r2SCAN predicts that Cd₂RhNpO₈ (Cmmm) has a distance to the next valence band of its spin of 0.12 eV.

r2SCAN+U predicts that FeV(PO₄)₂(OH)₂ (P-1) has a distance to the next valence band of its spin of 0.00 eV.

r2SCAN+U+rVV10 predicts that Cs₂NaCrBr₆ (P-3m1) has a distance to the next valence band of its spin of 0.07 eV.

r2SCAN predicts that Ba₂PdPuO₆ (Fm-3m) has a distance to the next valence band of its spin of 0.18 eV.